Simulation summary

| Formula | Case | Method | Remark | Result |
|---|---|---|---|---|
| a-Ga-Zn-O (cation ratio Ga:Zn = 2:1) | O atom (bonded to 3 Ga; 1.66 Å from the defect) at an O vacancy with one H 3.4 Å away (charge +1; as H on metal; the missing O was bonded to 2 Ga and 1 Zn; the metals nearest to the vacant site are Ga at 1.7 Å, Ga at 2.0 Å, Zn at 2.1 Å, Ga at 3.3 Å and Zn at 3.4 Å) | LAK on r²SCAN geometries | such values missed their lab check; a learned potential made the glass | ¹⁷O quadrupole coupling C_Q (eQV_zz/h) 6.91 MHz |
| amorphous In-Ga-Zn-O (In:Ga:Zn = 1:4:1) | O atom (of a hydroxyl; neighbours Ga at 1.94 Å (which has 5 O), In at 2.36 Å (6 O); H at 0.968 Å; 0.97 Å from the defect) at interstitial H (charge -1; as a hydroxyl; nearest metals Ga at 2.4 Å, Ga at 2.7 Å, In at 2.8 Å, In at 3.0 Å and Ga at 3.1 Å) | HSE06 on r²SCAN geometries | such values missed their lab check; a learned potential made the glass; metals trap two of the electrons, and in HSE06 such forms are almost never as stable as charge +1; the sign means little, as η is near 1 | ¹⁷O quadrupole coupling C_Q (eQV_zz/h) 7.44 MHz; electric-field-gradient (EFG) asymmetry η 0.82 |
| a-In-Ga-O (cation ratio In:Ga = 1:1) | O atom (bonded to 2 In and 1 Ga; 2.82 Å from the defect) at an O vacancy holding one H (charge -1; as H on metal; the missing O was bonded to 3 In and 1 Ga; nearest metals Ga at 1.7 Å, In at 2.0 Å, In at 2.4 Å, In at 2.7 Å and In at 2.9 Å) | r2SCAN | such values missed their lab check; a learned potential made the glass; the structure isn't a minimum in HSE06; it may ionize in a larger cell; metals trap two of the electrons, and in HSE06 such forms are almost never as stable as charge +1 | ¹⁷O quadrupole coupling C_Q (eQV_zz/h) 5.03 MHz; electric-field-gradient (EFG) asymmetry η 0.82 |
| amorphous In-Ga-Zn oxide (In:Ga:Zn = 2:1:2) | O atom (bonded to 3 In and 1 Ga; 2.96 Å from the defect) at an O vacancy (charge 0; the missing O was bonded to 2 In and 1 Ga; nearest metals In at 1.5 Å, In at 2.0 Å, Ga at 2.1 Å, Ga at 3.2 Å and Zn at 3.4 Å) | HSE06 on r²SCAN geometries | such values missed their lab check; a learned potential made the glass | ¹⁷O quadrupole coupling C_Q (eQV_zz/h) 2.73 MHz |
| a-In-Ga-O (cation ratio In:Ga = 1:5) | O atom (bonded to 1 In and 2 Ga; 2.82 Å from the defect) at interstitial H (charge +1; as a hydroxyl; nearest metals Ga at 2.4 Å, Ga at 2.5 Å, Ga at 2.9 Å, In at 3.0 Å and Ga at 3.1 Å) | r2SCAN | such values missed their lab check; a learned potential made the glass; includes a lasting rearrangement of the glass | ¹⁷O quadrupole coupling C_Q (eQV_zz/h) 4.10 MHz; electric-field-gradient (EFG) asymmetry η 0.43 |
| amorphous In-Ga-Zn-O (In:Ga:Zn = 2:1:3) | O atom (bonded to 2 In, 1 Ga and 1 Zn; to 2 In and 1 Ga without the defect; 2.52 Å from the defect) at an O vacancy holding one H (charge -1; as H on metal; the missing O was bonded to 2 In and 2 Zn; nearest metals Zn at 1.7 Å, In at 1.8 Å, Zn at 2.0 Å, In at 2.4 Å and In at 3.5 Å) | r2SCAN | such values missed their lab check; a learned potential made the glass; it may ionize in a larger cell; metals trap two of the electrons, and in HSE06 such forms are almost never as stable as charge +1 | ¹⁷O quadrupole coupling C_Q (eQV_zz/h) -4.16 MHz; electric-field-gradient (EFG) asymmetry η 0.62 |
| amorphous-phase Ga2O3 | O atom (bonded to 3 Ga; 3.18 Å from the defect) at interstitial H (charge -1; as H on metal; nearest metals Ga at 1.5 Å, Ga at 2.5 Å, Ga at 2.8 Å, Ga at 3.2 Å and Ga at 3.4 Å) | HSE06 on r²SCAN geometries | such values missed their lab check; a learned potential made the glass; usually not the lowest form at this charge | ¹⁷O quadrupole coupling C_Q (eQV_zz/h) 5.27 MHz |
| amorphous In-Ga-Zn-O (In:Ga:Zn = 2:3:1) | O atom (bonded to 1 In and 3 Ga; to 1 In and 2 Ga without the defect; 3.58 Å from the defect) at an O vacancy holding one H (charge -1; as H on metal; the missing O was bonded to 1 In and 2 Ga; nearest metals In at 1.8 Å, Ga at 1.8 Å, Ga at 2.4 Å, Zn at 2.8 Å and In at 2.9 Å) | LAK on r²SCAN geometries | such values missed their lab check; a learned potential made the glass; metals trap two of the electrons, and in HSE06 such forms are almost never as stable as charge +1 | ¹⁷O quadrupole coupling C_Q (eQV_zz/h) -2.56 MHz |
| a-In-Ga-O (cation ratio In:Ga = 3:1) | O atom (bonded to 4 In at 2.10 to 2.33 Å), pristine, quenched model 6 | r²SCAN with semicore states | such values missed their lab check; a learned potential made the glass | ¹⁷O quadrupole coupling C_Q (eQV_zz/h) 1.53 MHz |
| amorphous In-Zn oxide (In:Zn = 1:1) | O atom (bonded to 4 In; 2.85 Å from the defect) at an O vacancy (charge 0; the missing O was bonded to 3 In and 1 Zn; nearest metals Zn at 1.6 Å, In at 2.0 Å, In at 2.0 Å, In at 2.9 Å and In at 3.1 Å) | LAK on r²SCAN geometries | such values missed their lab check; a learned potential made the glass | ¹⁷O quadrupole coupling C_Q (eQV_zz/h) 1.57 MHz |
| amorphous In-Ga-Zn-O (In:Ga:Zn = 1:1:2) | O atom (bonded to 4 Zn at 1.90 to 2.07 Å), pristine, quenched model 8 | LAK on r²SCAN geometries | such values missed their lab check; a learned potential made the glass | ¹⁷O quadrupole coupling C_Q (eQV_zz/h) 2.29 MHz |
| amorphous In-Ga-Zn-O (In:Ga:Zn = 1:1:4) | O atom (neighbours Ga at 1.93 Å (which has 5 O), Zn at 2.02 Å (5 O), Ga at 2.05 Å (5 O), In at 2.20 Å (5 O); 2.44 Å from the defect) at interstitial H (charge -1; as H on metal; nearest metals Zn at 1.8 Å, Ga at 1.8 Å, Zn at 2.2 Å, Zn at 2.5 Å and Zn at 2.7 Å) | LAK on r²SCAN geometries | such values missed their lab check; a learned potential made the glass; usually not the lowest form at this charge | ¹⁷O quadrupole coupling C_Q (eQV_zz/h) 2.80 MHz; electric-field-gradient (EFG) asymmetry η 0.35 |